Simulation summary

Calculations on Y2SnC (R-3m, No. 166) with r²SCAN yield a nearest neighbours (Y–C) of 2.49 Å and a nearest neighbours (Y–Sn) of 3.33 Å.
With r2SCAN+U, we obtain for KAcCuO3 (C2/m, No. 12) a nearest neighbours (Cu–O) of 1.94 Å, a nearest neighbours (Ac–O) of 2.52 Å and a nearest neighbours (K–O) of 2.77 Å.
With r²SCAN, we obtain for Y2ScMg (P4mm, No. 99) a nearest neighbours (Sc–Mg) of 3.14 Å, a nearest neighbours (Y–Mg) of 3.34 Å and a nearest neighbours (Y–Sc) of 3.40 Å.
Calculations on NpPdBi (F-43m, No. 216) with r2SCAN+rVV10 yield a nearest neighbours (Np–Pd) of 2.93 Å and a nearest neighbours (Pd–Bi) of 2.93 Å.
With r2SCAN+rVV10, we obtain for Rb4DyU3S8 (R-3m, No. 166) a nearest neighbours (Dy–S) of 2.78 Å, a nearest neighbours (U–S) of 2.81 Å and a nearest neighbours (Rb–S) of 3.30 Å.
With r2SCAN+rVV10, we obtain for Fr4O5Te (I4) a nearest neighbours (O–Te) of 1.86 Å and a nearest neighbours (Fr–O) of 2.98 Å.
Calculations on Ac2HgO4 (C2/m) with r²SCAN yield a nearest neighbours (Hg–O) of 1.98 Å and a nearest neighbours (Ac–O) of 2.47 Å.
Calculations on BaAg2GaTe4 (I-42m, No. 121) with r2SCAN+rVV10 yield a nearest neighbours (Ga–Te) of 2.61 Å, a nearest neighbours (Ag–Te) of 2.83 Å and a nearest neighbours (Ba–Te) of 3.53 Å.